When rhombohedral Mg2TiGeO6 (No. 146) (-1.6% biaxial strain in the (0001) plane) is calculated with DFT (PBE), the lattice strain perpendicular to the (0001) planes is 1.021 %. We ran DFT (PBEsol) on rhombohedral Li7NbO6 (No. 146) (-1% biaxial strain in the (0001) plane) and found that its lattice strain perpendicular to the (0001) planes is 0.724 %. When rhombohedral SnHfO3 (No. 148) (-3% biaxial strain in the (0001) plane) is calculated with r²SCAN+rVV10, the lattice strain perpendicular to the (0001) planes is 2.870 %. When trigonal W3MoS3Se5 (No. 156) (-3.6% biaxial strain in the (0001) plane) is calculated with PBE+D3(BJ), the lattice strain perpendicular to the (0001) planes is 1.358 %.